Simulation summary

[HSE06-D3(BJ) on r2SCAN+rVV10 geometries] single Br atom on free-standing monolayer h-BN with a four-atom hole (one N and its three neighbours) whose 6 edge atoms are each terminated by one H (remark: barely checked against measurements): binding energy (at its deepest site, against the free atom, positive if bound) = 0.56 eV, energy relative to ½ Br2 (at its deepest site) = 0.59 eV, energy relative to an adatom on the pristine sheet (at its deepest site) = -0.13 eV
[r2SCAN+rVV10] a free-standing (001) film of 6 cation layers cut from θ (C2/m) Al2O3, indexed on a 11.8 × 2.9 × 5.6 Å cell, 2×1 cell, with 2 HF taken up on each face per 34 Å² cell (remark: not checked against measurements; sensitive to the arrangement of H): change in ionisation energy from the bare film (from the bulk band edge, mean of both faces) = -1.91 eV
[optB88-vdW//rev-vdW-DF2] SiHCl2 on the Si-terminated (10-12) surface of NbSi2 precovered with 9.1 Cl/nm², 1.53 nm² cell (remark: the same calculation in rev-vdW-DF2 missed its lab check on clean surfaces; the surface itself rearranges; the layer rearranges into a higher form than its reference, and a lower one may exist; the layer has a lower arrangement that the search missed; the search may have missed a lower arrangement of the layer; may include a further rebuilding of the surface): formation energy (against HCl(g), SiH4(g) and H2(g)) = -1.86 eV
[HSE06 on r2SCAN geometries] H-terminated Si(111) (one H per surface Si) after addition of 2.6 HF per nm², recoil ejection of Si2HF3 from the surface, kick along the outward normal to the group Si2HF3 as a whole, which has 2 Si-Si bonds to the surface and whose Si lies 2.96 Å below the highest atom, 1.15 nm² cell at 0 K (remark: the same calculation in r2SCAN missed its lab check on differences between elements' cohesive energies): frozen-atom removal energy (to take neutral Si2HF3 far away with every atom frozen) = 4.91 eV
[r2SCAN+rVV10] zb-ZnO:La with La on 12.5% of cation sites and compensating cation vacancies on 6.25%, stress-free, one quasi-random Zn39La6O48 cell: mean Bader charge of Zn = 1.27 e, mean Bader charge of La = 2.11 e, mean Bader charge of O = -1.29 e
[r²SCAN] amorphous phase of In-Ga-Zn-O with 5:1:3 cation stoichiometry, In atom (bonded to 6 O; 3.63 Å from the defect) at an O vacancy with one H 3.0 Å away (charge -1; as H on metal; the missing O was bonded to 1 Ga and 2 Zn; the metals nearest to the vacant site are Ga at 1.6 Å, Zn at 1.7 Å, Zn at 2.0 Å, Zn at 3.0 Å and Zn at 3.2 Å) (remark: not checked against measurements; a learned potential made the glass; it may ionize in a larger cell; metals trap two of the electrons, and in HSE06 such forms are almost never as stable as charge +1; without the cell's charged background, about 0.2 eV higher per unit of positive charge; with the core hole its sign may differ): initial-state In 1s binding-energy shift (relative to its element's mean in the defect-free film) = -0.18 eV, initial-state In 1s binding-energy shift (relative to the same atom without the defect) = -0.10 eV
[PBEsol ΔSCF on r2SCAN+rVV10 geometries] α-cristobalite SiO2(101) with 4.9 single silanols per nm², C atom (in C6H17N3Zr; bonded to 2 H and N) of the adsorbed product of the step O-Zr(NMe2)3* + H → O-Zr(NMe2)2(NMeCH2)* + H2 (earlier: Zr(NMe2)4 binds at O-H and loses NMe2 as HNMe2), coverage 0.61 per nm² (remark: not checked against measurements; the product may have lower forms; about the mean of a spin-split line): core-level C 1s binding-energy shift (relative to C bonded to 3 H and N in gaseous Zr(NMe2)4, a mean over 8 such atoms) = -1.27 eV
[r²SCAN] TaAl3 [I4/mmm], D022 structure, under a constant hydrostatic pressure of 8 GPa, in tension along [001], other stresses relaxed, stress and strain counted from the hydrostatic state: distance between the Ta-Al neighbours that the load stretches most (at 0% tensile strain) = 2.812 Å, distance between the Ta-Al neighbours that the load stretches most (at 1% tensile strain) = 2.826 Å, distance between the Ta-Al neighbours that the load stretches most (at 2.5% tensile strain) = 2.846 Å, distance between the Ta-Al neighbours that the load stretches most (at 5% tensile strain) = 2.882 Å, distance between the Ta-Al neighbours that the load stretches most (at 7.5% tensile strain) = 2.918 Å, distance between the Ta-Al neighbours that the load stretches most (at 10% tensile strain) = 2.956 Å